{"compound": "Ni₃Pt₅Si₄", "space_group": "I-42m", "system": "42% unlike-species pairs, I-42m ordering", "method": "PET-OMat-S (machine-learned potential)", "volume [Å3/atom]": 14.6}
{"compound": "Ni₆PtPd", "space_group": "Cm", "method": "HSE06", "density of states N(E) averaged over approximately E_F ± 0.4 eV [states/eV per atom]": 0.283, "spin polarization near E_F [%]": -33.57, "largest local spin magnetic moment μ_spin [μB]": 1.181}
{"compound": "In4Al3N7", "space_group": "R3m", "system": "on the lattice of Sc4Al3N7", "method": "r2SCAN", "electron effective mass m* [m_e]": 0.24}
{"compound": "TiTaCo₃Cu", "space_group": "R3m", "method": "LDA", "density of states N(E) averaged over approximately E_F ± 0.2 eV [states/eV per atom]": 1.268}